First-principles data

r²SCAN run on TiPt3 [Pmmn] finished: avg. Bader vol. (Ti) = 8.8 Å3, avg. Bader vol. (Pt) = 17.2 Å3
r²SCAN+U+rVV10 shifted to the HSE06 gap run on Fe2PdBr8 [C2/m] finished: calculated absorption edge offset above Eg = 0.09 eV, direct-transition absorption onset at α = 10 × 10⁴ cm⁻¹ = 3.02 eV, 589 nm absorption coefficient due to k-conserving transitions = 0.00 per μm, ideal solar conversion efficiency of a 0.5 micron thick PV cell without phonon-assisted absorption = 11.3 %
r²SCAN run on Ca₂PbZrO₆ [R3, #146] finished: conduction-band effective mass parallel to the ab plane = 0.79 m0, effective electron mass in the c direction = 0.71 m0
r²SCAN+rVV10 run on ordered Sn₃AsSe₁.₅S₀.₅ [C2/m, #12] finished: calculated Eg (with SOC) = 0.00 eV
r²SCAN run on LaSc₂Mg [P4mm, #99] finished: bulk elastic modulus = 43 GPa
HSE06+SOC run on SrZn₂Sb₂ [P-3m1, #164] finished: electron effective mass = 0.13 m0
r²SCAN run on TiPd₁₂Al₃ [P4/mmm, #123] finished: density of states at the Fermi level = 0.64 per eV per atom
r²SCAN run on Sr₂CaIrO₆ [Fm-3m, #225] finished: ΔE to next VB (same spin) = 0.32 eV
r²SCAN+rVV10 run on CsFeUSe3 [Cmcm] finished: average volume per atom = 29.3 Å^3/atom
r²SCAN run on Zr₄RhSi [P4/mcc, #124] finished: ε″ (interband, 0.5 eV) = 89, ε″ (interband, 0.75 eV) = 61, ε″ (interband, 1 eV) = 44, ε″ (interband, 1.25 eV) = 35, ε″ (interband, 1.5 eV) = 31, ε″ (interband, 2 eV) = 22
r²SCAN shifted to the HSE06 gap run on ordered Sr₁.₅Ca₀.₅ReN₃ [P-3m1, #164] finished: direct-transition absorption onset at α = 1 × 10⁴ cm⁻¹ = 3.20 eV, calculated absorption edge offset above Eg = 0.38 eV, direct-transition absorption onset at α = 10 × 10⁴ cm⁻¹ = 3.94 eV, 589 nm absorption coefficient due to k-conserving transitions = 0.00 per μm, ideal solar conversion efficiency of a 0.5 micron thick PV cell without phonon-assisted absorption = 3.9 %
r²SCAN run on YZrCo₂ [P4/mmm, #123] finished: modulus of elasticity in shear = 59.0 GPa, Young's modulus (Y) = 148 GPa, Poisson's ratio σ = 0.25, ρ_calc = 6.90 g cm⁻³, B = 100 GPa, A^U = 0.14